According to RPBE//rev-vdW-DF2, Br adatom on Si-terminated Mo3Si(110) (remark: the same calculation in rev-vdW-DF2 missed its lab check on binding energies) has a harmonic free energy of adsorption at 10 Pa (200 °C) of -1.47 eV, a harmonic free energy of adsorption at 10 Pa (300 °C) of -1.27 eV and a harmonic free energy of adsorption at 10 Pa (400 °C) of -1.07 eV. According to optB88-vdW//rev-vdW-DF2, CH3I adsorbate on CoSi2(111), Si-terminated (remark: the same calculation in rev-vdW-DF2 missed its lab check on binding energies) has a harmonic free energy of adsorption at 10 Pa (200 °C) of 0.71 eV, a harmonic free energy of adsorption at 10 Pa (300 °C) of 0.93 eV and a harmonic free energy of adsorption at 10 Pa (400 °C) of 1.14 eV.